Q: What does r2SCAN+rVV10 give for a Re atom occupying a Cd lattice site (Re_Cd) in ordered Mg0.75Cd0.25Te [P-43m, No. 215] (chemically ordered alloy) (remark: the spin is unsure; this charge state isn't settled)?
A: The local moment on the Re atom (charge +3, in its PAW sphere) is 1.43 μB and the local moment on the Re atom (charge -1, in its PAW sphere) is 2.89 μB.

Q: What does RPBE//r2SCAN+rVV10 give for the reaction Mg* + 2 F* + Hdmae(g) → Mg vacancy + MgF(dmae)(g) + HF(g) (dmae = 2-dimethylaminoethoxide) at a top Mg atom (originally bonded to 5 F) on MgF2(110) surface (in-plane supercell area: 1.58 nm2) (remark: r2SCAN+rVV10 missed its lab check on which materials etch)?
A: The overall reaction energy per atom removed is 4.39 eV.

Q: What does r2SCAN on r2SCAN+rVV10 geometries give for intact adsorbed GaMe3 on AlN(10-10), with one OH on each top Al and one H on each top N (coverage 1.08 per nm²) (remark: the surface is metastable, as it has a lower form)?
A: The shift of the vacuum level by the adsorbate (relative to the adsorbate-free surface) is 0.57 eV.

Task: estimate the RPBE result for In2O3 [Ia-3, No. 206] (C-type structure, [1-11] shear on the (011) plane, all other stress components zero).
Answer: true shear stress (at 1.4% shear strain) 0.79 GPa, true shear stress (at 3.5% shear strain) 1.96 GPa, true shear stress (at 7% shear strain) 3.88 GPa, true shear stress (at 10.5% shear strain) 5.74 GPa, true shear stress (at 14% shear strain) 7.45 GPa and true shear stress (at 17.5% shear strain) 8.87 GPa

Task: estimate the DFT-PBEsol result for layered hexagonal (held flat) AlN with Ti on 8.33% of the cation sites and C on 8.33% of the anion sites (stress-free, one quasi-random Al44Ti4C4N44 cell) (remark: not checked against measurements).
Answer: energy relative to the wurtzite phase 131.5 meV per formula unit

Task: estimate the DFT-HSE06 result for the Sn_Ga substitutional defect near the amorphous SiO2–amorphous InGaZnO4 interface, model 2 (3.5 Å from interface 1 in a-InGaZnO4, coordinated by 4 O) (remark: one site in one model; shallow levels aren't counted).
Answer: stable charge across the gap of amorphous InGaZnO4 1 e

Task: estimate the DFT-r2SCAN result for interstitial In in amorphous W4N (atom relaxed after insertion at the largest voids, unweighted mean over sites) (remark: a learned potential made the glass).
Answer: Bader charge of In (at rest) 0.15 e, Bader volume of In (at rest) 16.5 Å³, magnetic moment of In (at rest) 0 μB and distance from In to its nearest atom (at rest) 2.52 Å

Task: estimate the r2SCAN ΔSCF on r2SCAN+rVV10 geometries result for a surface O atom (bonded to 2 La, and to Zr of the adsorbate; 0.1 Å below the adsorbate-free surface's top heavy atom; one of 2 alike) beside the adsorbed product of the step O-H* + O-Zr(NMe2)3* → (O)2Zr(NMe2)2* + HNMe2 (earlier: Zr(NMe2)4 binds at O-H and loses NMe2 as HNMe2) on hydroxylated hexagonal La2O3(0001), with 10.0 OH per nm² (coverage 0.83 per nm²) (remark: its lab check passed, but had no case like this; one of several forms of this termination; the surface is metastable, as it has a lower form; the product may have lower forms; a little less sure, as it converged slowly).
Answer: core-level O 1s binding energy (from the vacuum level of the adsorbate-free surface, calibrated to one measured line) 532.45 eV

Q: What does PBEsol ΔSCF on r2SCAN+rVV10 geometries give for a surface O atom (bonded to H and Si, and to Zn of the adsorbate; 0.1 Å below the adsorbate-free surface's top heavy atom) beside reacted ZnEt2 (split into C2H5Zn (on Ge and O) and C2H5 (on Si)) on Si0.5Ge0.5(100), with OH on each dimer's Si and H on its Ge, on alternate sides of the row (coverage 0.82 per nm²) (remark: its lab check passed, but had no case like this; one random arrangement of the alloy; other products may be lower)?
A: The core-level O 1s binding energy (from the vacuum level of the adsorbate-free surface, calibrated to one measured line) is 537.02 eV.

Q: What does RPBE-D3(0) on r2SCAN+rVV10 geometries give for graphene (free-standing) with a six-atom, single-ring vacancy, plus one Si atom (remark: r2SCAN+rVV10 missed the one such barrier measured; the top is no saddle, but the path's highest minimum; only between two bound sites, not for getting free; leaving the opening costs more; partly strain, at r2SCAN+rVV10's lattice constant)?
A: The barrier to pass through the sheet from where it lands is 0.00 eV.

Q: What does ωB97M-V/SMD//B3LYP-D4 give for N(CH3)4⁺-assisted Ge–Si cleavage by aqueous OH⁻ in the GeH(SiH3)(OH)-SiH3 model of SiGe (with 3 extra waters treated explicitly, 1 mol L⁻¹ preassembled etchant, direct pathway involving no adduct) (remark: this method missed its lab check)?
A: The electronic energy of the reactant complex relative to the separated reactants is -55.5 kJ/mol, the electronic energy of the first transition state relative to the separated reactants (Ge-O forms and Ge-Si breaks) is 18.1 kJ/mol, the electronic energy of the intermediate relative to the separated reactants (with the bond broken and a new group on the center) is 6.8 kJ/mol, the electronic energy of the second transition state relative to the separated reactants (H transfer) is 30.4 kJ/mol and the electronic energy of the product complex relative to the separated reactants is -64.7 kJ/mol.

Task: estimate the DFT-r2SCAN result for an O atom (bonded to 1 In and 3 Ga; to 1 In and 2 Ga without the defect; 2.56 Å from the defect) at an O vacancy holding one H (charge -1; as H on metal; the missing O was bonded to 3 In and 1 Ga; nearest metals Ga at 1.7 Å, In at 1.9 Å, In at 2.4 Å, In at 2.5 Å and In at 3.6 Å) in amorphous oxide of In and Ga in the atomic ratio 3:1 (remark: not checked against measurements; a learned potential made the glass; it may ionize in a larger cell; metals trap two of the electrons, and in HSE06 such forms are almost never as stable as charge +1; without the cell's charged background, about 0.2 eV higher per unit of positive charge; with the core hole its sign may differ).
Answer: initial-state O 1s binding-energy shift (relative to its element's mean in the defect-free film) -0.32 eV and initial-state O 1s binding-energy shift (relative to the same atom without the defect) -0.19 eV